DFT results

According to DFT-r2SCAN, cubic Laves phase Zn$_2$Zr has a rms displacement along one axis at 0 K (Zr) of 0.037 Å and a rms displacement along one axis at 0 K (Zn) of 0.043 Å.
According to DFT-r2SCAN, Ru$_7$Ta (space group No. 187) has a rms displacement along one axis at 0 K (Ta) of 0.028 Å and a rms displacement along one axis at 0 K (Ru) of 0.031 Å.
According to DFT-r2SCAN, Sn$_3$Pd$_2$NiLa$_3$ (space group No. 189) has a rms displacement along one axis at 0 K (La) of 0.036 Å, a rms displacement along one axis at 0 K (Ni) of 0.049 Å, a rms displacement along one axis at 0 K (Pd) of 0.044 Å and a rms displacement along one axis at 0 K (Sn) of 0.037 Å.
At the DFT-r2SCAN level, CoLiK$_2$H$_6$ (space group No. 164) shows a rms displacement along one axis at 0 K (K) of 0.066 Å, a rms displacement along one axis at 0 K (Li) of 0.088 Å, a rms displacement along one axis at 0 K (Co) of 0.048 Å and a rms displacement along one axis at 0 K (H) of 0.140 Å.